First-principles data

Ni2AuCd (space group P4/mmm), +0.5% uniaxial strain along [100] by DFT-LDA -> density of states within about 0.2 eV of the Fermi level 0.682 states/eV per atom, mean Fermi velocity 3.663 10⁵ m/s, energy relative to the unstrained cell 0.059 meV/atom, uniaxial stress, positive in tension 0.341 GPa
xenon (space group P6₃/mmc, No. 194), at 3 gigapascals by HSE06+D3 -> change in volume -37.13 %